Computed values

1. Sc2GeHfO7 (Cm): vdW-DF-cx (remark: doubtful) hole effective mass (harmonic mean over directions) 3.032 m_e
2. Zr2NbCN2 (Imm2): PBEsol unit cell dimension a 3.203 Å, unit cell dimension b 4.527 Å, unit-cell edge length c 9.612 Å, theoretical density 7.513 g/cm3, mean nearest-neighbor separation 2.236 Å
3. ordered Sn0.5Ge0.5S0.25Se0.5Te0.25 (Pm), P = 3 GPa: rev-vdW-DF2 longest Se–neighbour distance in the first coordination sphere 2.798 Å, ΔV/V0 -7.782 %
4. Li2S3 (Cmc2_1): PBEsol E_f -0.74 eV per atom
5. TaNb4N5 (C2/m): PBE E_f -1.07 eV per atom
6. B2 HfPt (Pm-3m): PW91 electronic DOS in a window of about ±0.2 eV centered on the Fermi energy 0.796 states/eV per atom, average Fermi velocity 6.198 10⁵ m/s
7. ordered Si0.5Ge0.5 (P3m1), uniaxial strain ∥ [0001]: +0.75%: GFN1-xTB (tight binding) lowest optical-branch frequency at the BZ center (negative for an imaginary mode) 38.92 1/cm
8. GeSb2Te4, ultrathin sheet: PBEsol mean nearest-neighbor separation 2.959 Å, thickness excluding van der Waals radii 10.73 Å, unit cell dimension a 4.210 Å, average nearest-neighbor distance at the 6-coordinate Sb site 3.055 Å